Computed values

amorphous Si3N4, surface groups: 4.3 NH2/nm² + 4.3 NH/nm², tetrakis(ethylmethylamido)hafnium adsorbed, A = 2.33 nm² per cell by r2SCAN+rVV10 (remark: not checked against measurements; one patch of a glass that a learned potential made; the slab has a lower form) => molecular E_ads, negative for exothermic adsorption -1.25 eV
clean Ru(0001), tetrakis(dimethylamido)hafnium adsorbed on a full inhibitor layer of benzotriazole (bound by benzotriazole → C6H5N3*; 1.9 per nm²), A = 1.57 nm² per cell by rev-vdW-DF2//r2SCAN+rVV10 (remark: not checked against measurements) => molecular E_ads, negative for exothermic adsorption -0.97 eV
amorphous Al2O3 with 7.2 OH/nm², MoO2Cl2 adsorbed on a full inhibitor layer of hexanethiol (bound by HexSH + OH* → C6H13S* + H2O; 4.5 per nm²), A = 1.11 nm² per cell by ωB97M-V//r2SCAN+rVV10 (remark: not checked against measurements; includes a rearrangement of the surface; one patch of a glass that a learned potential made; the slab has a lower form) => molecular E_ads, negative for exothermic adsorption -0.54 eV
amorphous SiO2 with 4.1 OH/nm², bis(ethylcyclopentadienyl)ruthenium adsorbed on a full inhibitor layer of benzotriazole (bound by benzotriazole + OH* → C6H4N3* + H2O; 2.1 per nm²), A = 1.45 nm² per cell by rev-vdW-DF2//r2SCAN+rVV10 (remark: not checked against measurements; one patch of a glass that a learned potential made; the slab has a lower form) => molecular E_ads, negative for exothermic adsorption -0.96 eV
clean W(110), (diisopropylamino)silane adsorbed on a full inhibitor layer of (dimethylamino)trimethylsilane (bound by SiMe3(NMe2) → SiC5H14N* + ½ H2; 2.0 per nm²), A = 1.48 nm² per cell by r2SCAN+rVV10 (remark: not checked against measurements; the inhibitors move aside, over an unknown barrier) => molecular E_ads, negative for exothermic adsorption -1.32 eV
clean TiN(100) surface, HfCl4 adsorbed on a full inhibitor layer of bis(dimethylamino)dimethylsilane (bound by SiMe2(NMe2)2 → SiC4H12N* + C2H6N*; 1.1 per nm²), A = 1.78 nm² per cell by rev-vdW-DF2//r2SCAN+rVV10 (remark: not checked against measurements; its electronic state is in doubt) => molecular E_ads, negative for exothermic adsorption -2.54 eV
amorphous Ta2O5 with 4.7 OH/nm², MoO2Cl2 adsorbed on a full inhibitor layer of bis(dimethylamino)dimethylsilane (bound by SiMe2(NMe2)2 + H* → SiC4H12N* + C2H7N; 3.1 per nm²), less one molecule per cell,, A = 1.27 nm² per cell by r2SCAN+rVV10 (remark: not checked against measurements; a better pose may have been missed; one patch of a glass that a learned potential made; the slab has a lower form) => molecular E_ads, negative for exothermic adsorption -0.46 eV
clean Pt(111), MoO2Cl2 adsorbed on a full inhibitor layer of bis(dimethylamino)dimethylsilane (bound by SiMe2(NMe2)2 → SiC6H17N2* + ½ H2; 1.2 per nm²), A = 1.67 nm² per cell by r2SCAN+rVV10 (remark: not checked against measurements) => molecular E_ads, negative for exothermic adsorption -1.69 eV